formula, functional, remark, result
dissociation of adsorbed CH2ICHO into adsorbed CH2ICO and H on Ru(0001), rev-vdW-DF2, this method missed its lab check; a reactant or product has no intact minimum; further bonds break past the saddle, "activation barrier relative to the adsorbed reactant 0.13 eV; E_a,app (from the gas-phase reactant) -2.01 eV"
breakdown of CH2CHC(O)CHCCHC already adsorbed on rhodium (111) into CH2CHCO* and CHCCHC*, r²SCAN+rVV10//rev-vdW-DF2, the same calculation in rev-vdW-DF2 missed its lab check; the slab's lower magnetic state isn't used, activation barrier relative to the adsorbed reactant 1.17 eV
dissociation of adsorbed CH3CHCHC(CH3)O into adsorbed CH3CCHC(CH3)O and H on Mo(110), RPBE//rev-vdW-DF2, -, "activation barrier relative to the adsorbed reactant 0.30 eV; E_a,app (from the gas-phase reactant) -0.97 eV"
the reaction CH3CH(CH3)OH* → CH3CH(CH3)O* + H* on Ir(111), r²SCAN+rVV10//rev-vdW-DF2, the same calculation in rev-vdW-DF2 missed its lab check, "activation barrier relative to the adsorbed reactant 0.75 eV; E_a,app (from the gas-phase reactant) -0.34 eV"
"SiF2I2(a) → SiFI2(a) + F(a) on the Si-terminated (111) face of TiSi2, Strukturbericht C54", optB88-vdW//rev-vdW-DF2, "the same calculation in rev-vdW-DF2 missed its lab check; a lower path, on which other bonds change too, may exist; only an estimate, as no saddle converged", "activation barrier relative to the adsorbed reactant 0.77 eV; E_a,app (from the gas-phase reactant) 0.19 eV"